Computed values

Crystal; System; Method; Remark; Density of atomic contacts across the interface between film-side O and electrode-side Mo [per nm²]; d_min(O_film–Mo_electrode) [Å]; Average O(film)–Mo(electrode) contact distance [Å]; Density of atomic contacts across the interface between film-side Zr and electrode-side Mo [per nm²]; d_min(Zr_film–Mo_electrode) [Å]; Average Zr(film)–Mo(electrode) contact distance [Å]
ferroelectric Pca2_1 Hf0.5Zr0.5O2(111) film sandwiched between Ru(0001) electrodes under short-circuit conditions; 6 cation planes thick, ordered alloy, hcp Ru strained to fit the film, abrupt single-domain model, polarization counted from cubic fluorite, with Mo in place of the metal of the electrode's first plane at its top interface, polarized toward the top interface, at the interface that the polarization points toward; r2SCAN+rVV10; not checked against measurements; 17.7; 2.16; 2.26; 19.9; 2.83; 3.36